Computed values

- Cr3 Mo1 V4 [Pmmm], neutral Cr_Mo defect, 32 atoms per supercell, pure elements as reference: r2SCAN formation energy 0.28 eV
- ScVO3 [Pnma], neutral V vacancy, 40-atom cell, from the pure elements: HSE06 (remark: doubtful: it includes the strain energy of another functional's geometry) formation energy 4.93 eV
- Mg2 Sc1 Zn1 [F-43m], neutral Sc_Mg defect (next to 4 Mg and 4 Zn), 32 atoms per supercell, pure elements as reference: HSE06 (remark: doubtful: it includes the strain energy of another functional's geometry) formation energy -0.16 eV
- Mg1 O4 Sn2 Zn1 [Pm], neutral V_O defect (site 1 of 4), 32 atoms per supercell, pure elements as reference: PBEsol+D3 (remark: doubtful: it includes the strain energy of another functional's geometry) formation energy 4.36 eV
- ZrRu2Sn [P4/mmm], neutral Ru vacancy, 32-atom cell, from the pure elements: PBEsol formation energy 1.39 eV
- Sn2GeSi [P-3m1], neutral Si vacancy, 32-atom cell, from the pure elements: HSE06 (remark: doubtful: it includes the strain energy of another functional's geometry) formation energy 0.25 eV
- Sr2TiOsO6 [Fm-3m], neutral O vacancy, 40-atom cell, from the pure elements: r2SCAN+D3(BJ) formation energy 5.08 eV
- Li1 Mn2 Se6 Zr1 [P-3m1], neutral V_Se defect (next to 3 Zr), 30 atoms per supercell, pure elements as reference: PET-OMat-S (machine-learned potential) (remark: doubtful: it includes the strain energy of another functional's geometry) formation energy 2.71 eV